{"formula": "GaAs", "case": "pair made of B on the Ga site and a missing Ga atom (B_Ga–v_Ga), charge -2, spin 1/2, about Cs symmetry, nucleus: As with 4 Ga at 2.45 to 2.48 Å, 3.97 Å from the atom with the most spin, mean of 2 alike", "xc": "DD-PBE0 on HSE06 geometries", "⁷⁵As NQCC [MHz]": 9.37, "Voronoi spin population of the atom [electrons]": 0.043}